DFT results

| Compound | Space group | Case | Method | Result |
|---|---|---|---|---|
| CrC | Fm-3m | -0.8% biaxial strain in the (110) plane | PBEsol+DMFT | largest lasting moment of a d shell in the paramagnet 0.696 μB; largest instantaneous moment of a d shell 2.012 μB; mass enhancement of the quasiparticles 1.728 |
| Y$_{2}$ZnIn | Fm$\bar{3}$m | +1.5% equibiaxial strain in (110), other strain components zero | TASK | density of states within about 0.2 eV of the Fermi level 0.561 states/eV per atom; mean Fermi velocity 4.756 10⁵ m/s |
| IrAl2 | P-62m | - | MACE-MPA-0 (machine-learned potential) | lowest optical phonon at the zone centre (negative if imaginary) 68.07 cm⁻¹ |
| Sn$_{2}$SiGe$_{2}$ | R3m | under 4 GPa | PET-OMat-S (machine-learned potential) | lowest optical phonon at the zone centre (negative if imaginary) 23.40 cm⁻¹ |
| BaPtTeO$_{6}$ | P312 | - | MS1 | energy of formation -1.55 eV per atom |
| dicobalt nitride | Pnnm | - | r2SCAN meta-GGA | energy of formation 0.19 eV per atom |
| Mn$_{2}$Ge | P6$_{3}$/mmc | sheared by +4.5% between the [0001] and [11$\bar{2}$0] axes | HSE06 hybrid DFT | density of states within about 0.2 eV of the Fermi level 0.611 states/eV per atom; spin polarisation near the Fermi level -51.43 %; largest spin moment on one atom 4.256 μB |
| MnSn | P2$_{1}$3 | - | DFT (PBEsol) | net moment 1.10 μB per atom |